Calculated properties

intermetallic DyPdZn [#189] / r2SCAN / 450 nm reflectance: 47 % / 550 nm reflectance: 48 % / 633 nm reflectance: 60 % / 650 nm reflectance: 61 %
magnesium aluminum silicide (Mg₂AlSi) [#11] / r2SCAN / 450 nm reflectance: 67 % / 550 nm reflectance: 65 % / 633 nm reflectance: 62 % / 650 nm reflectance: 61 %
intermetallic Nb₃V₈Ru [#160] / r2SCAN / 450 nm reflectance: 57 % / 550 nm reflectance: 62 % / 633 nm reflectance: 64 % / 650 nm reflectance: 64 %
Zr3Ru2Pd [P4/mmm] / r2SCAN / 450 nm reflectance: 46 % / 550 nm reflectance: 50 % / 633 nm reflectance: 54 % / 650 nm reflectance: 56 %
zirconium iron phosphide (ZrFe₂P₂) [#139] / r2SCAN / 450 nm reflectance: 42 % / 550 nm reflectance: 44 % / 633 nm reflectance: 45 % / 650 nm reflectance: 46 %
intermetallic Y₂Mg₃Ru₂ [#12] / r2SCAN / 450 nm reflectance: 58 % / 550 nm reflectance: 55 % / 633 nm reflectance: 58 % / 650 nm reflectance: 58 %
vanadium ruthenium silicide (V₂Ru₅Si) [#55] / r2SCAN / 450 nm reflectance: 66 % / 550 nm reflectance: 65 % / 633 nm reflectance: 65 % / 650 nm reflectance: 65 %
intermetallic Au₃InSn [#59] / r2SCAN / 450 nm reflectance: 69 % / 550 nm reflectance: 75 % / 633 nm reflectance: 78 % / 650 nm reflectance: 78 %
silver gold phosphide (AgAuP₄) [#65] / r2SCAN / 450 nm reflectance: 34 % / 550 nm reflectance: 41 % / 633 nm reflectance: 46 % / 650 nm reflectance: 46 %
intermetallic MgAgAu₂Zn [#11] / r2SCAN / 450 nm reflectance: 70 % / 550 nm reflectance: 74 % / 633 nm reflectance: 77 % / 650 nm reflectance: 78 %
intermetallic Y₅Au₂Sn [#140] / r2SCAN / 450 nm reflectance: 42 % / 550 nm reflectance: 47 % / 633 nm reflectance: 54 % / 650 nm reflectance: 54 %
intermetallic Li₂CuSn₂ [#141] / r2SCAN / 450 nm reflectance: 46 % / 550 nm reflectance: 34 % / 633 nm reflectance: 27 % / 650 nm reflectance: 27 %
Y2Rh3Zn [P63/mmc] / r2SCAN / 450 nm reflectance: 57 % / 550 nm reflectance: 55 % / 633 nm reflectance: 58 % / 650 nm reflectance: 58 %
intermetallic Ti₂Nb₃Mo₂ [#12] / r2SCAN / 450 nm reflectance: 56 % / 550 nm reflectance: 58 % / 633 nm reflectance: 60 % / 650 nm reflectance: 61 %
YMg2Au4Zn [R-3m] / r2SCAN / 450 nm reflectance: 66 % / 550 nm reflectance: 62 % / 633 nm reflectance: 66 % / 650 nm reflectance: 67 %
intermetallic Ca₃Mg [#123] / r2SCAN / 450 nm reflectance: 52 % / 550 nm reflectance: 68 % / 633 nm reflectance: 73 % / 650 nm reflectance: 73 %